Computed values

- Ni₄AgBi₅ (Cmcm): rev-vdW-DF2 formation enthalpy 0.01 eV/atom
- Zr₂Mn₃Al₉ (Cmcm): DFT (r2SCAN) atomic volume 15.9 A^3/atom